Computed values

According to r2SCAN+rVV10, HfGeSe6 (C2/m) has a ⟨q_Bader⟩(Hf) of 1.94 e, a ⟨q_Bader⟩(Ge) of 0.59 e and a ⟨q_Bader⟩(Se) of -0.42 e.

According to r2SCAN+rVV10, rubidium potassium platinum selenide (RbKPtSe2) (No. 44) has a ⟨q_Bader⟩(Rb) of 0.77 e, a ⟨q_Bader⟩(K) of 0.80 e, a ⟨q_Bader⟩(Pt) of -0.16 e and a ⟨q_Bader⟩(Se) of -0.71 e.

At the DFT-r2SCAN level, Ca3Ni3Zn (Cmcm) shows a ⟨q_Bader⟩(Ca) of 1.26 e, a ⟨q_Bader⟩(Ni) of -1.11 e and a ⟨q_Bader⟩(Zn) of -0.45 e.

According to DFT-r2SCAN, YCo6Sn6 (Immm) has a ⟨q_Bader⟩(Y) of 1.56 e, a ⟨q_Bader⟩(Co) of -0.19 e and a ⟨q_Bader⟩(Sn) of -0.07 e.

At the r2SCAN+rVV10 level, O6Se2Ti (No. 146) shows a ⟨q_Bader⟩(Ti) of 2.41 e, a ⟨q_Bader⟩(Se) of 2.13 e and a ⟨q_Bader⟩(O) of -1.11 e.

At the DFT-r2SCAN level, tungsten cobalt boride (WCoB) (No. 11) shows a ⟨q_Bader⟩(W) of 1.02 e, a ⟨q_Bader⟩(Co) of -0.17 e and a ⟨q_Bader⟩(B) of -0.85 e.

At the DFT-r2SCAN level, Ag2Au2Zn5 intermetallic (No. 12) shows a ⟨q_Bader⟩(Ag) of -0.02 e, a ⟨q_Bader⟩(Au) of -0.61 e and a ⟨q_Bader⟩(Zn) of 0.25 e.

According to r2SCAN+rVV10, C16H11N3O2 (No. 2) has a ⟨q_Bader⟩(C) of 0.23 e, a ⟨q_Bader⟩(H) of 0.09 e, a ⟨q_Bader⟩(O) of -1.19 e and a ⟨q_Bader⟩(N) of -0.77 e.

At the r2SCAN+rVV10 level, C24H18N6 (No. 2) shows a ⟨q_Bader⟩(C) of 0.26 e, a ⟨q_Bader⟩(H) of 0.11 e and a ⟨q_Bader⟩(N) of -1.36 e.

According to r2SCAN+rVV10, KAgTiSe3 (P21/m) has a ⟨q_Bader⟩(K) of 0.81 e, a ⟨q_Bader⟩(Ag) of 0.17 e, a ⟨q_Bader⟩(Ti) of 1.73 e and a ⟨q_Bader⟩(Se) of -0.91 e.

According to DFT-r2SCAN, yttrium gallium boride (Y5Ga2B8) (No. 127) has a ⟨q_Bader⟩(Y) of 1.63 e, a ⟨q_Bader⟩(Ga) of -1.53 e and a ⟨q_Bader⟩(B) of -0.63 e.

According to r2SCAN+rVV10, strontium palladium antimonide (SrPdSb3) (No. 57) has a ⟨q_Bader⟩(Sr) of 1.37 e, a ⟨q_Bader⟩(Pd) of -0.47 e and a ⟨q_Bader⟩(Sb) of -0.30 e.

At the r2SCAN+rVV10 level, barium calcium bismuth bromide (BaCaBiBr) (No. 166) shows a ⟨q_Bader⟩(Ba) of 1.45 e, a ⟨q_Bader⟩(Ca) of 1.38 e, a ⟨q_Bader⟩(Bi) of -2.02 e and a ⟨q_Bader⟩(Br) of -0.82 e.

At the DFT-r2SCAN level, Sr3Zn2Al4 intermetallic (No. 12) shows a ⟨q_Bader⟩(Sr) of 1.31 e, a ⟨q_Bader⟩(Zn) of -1.04 e and a ⟨q_Bader⟩(Al) of -0.46 e.

At the DFT-r2SCAN level, lutetium iridium hydride (LuIrH3) (No. 63) shows a ⟨q_Bader⟩(Lu) of 1.90 e, a ⟨q_Bader⟩(Ir) of -0.78 e and a ⟨q_Bader⟩(H) of -0.37 e.

According to DFT-r2SCAN, strontium magnesium iridium oxide (Sr2MgIrO6) (No. 87) has a ⟨q_Bader⟩(Sr) of 1.64 e, a ⟨q_Bader⟩(Mg) of 1.77 e, a ⟨q_Bader⟩(Ir) of 2.28 e and a ⟨q_Bader⟩(O) of -1.22 e.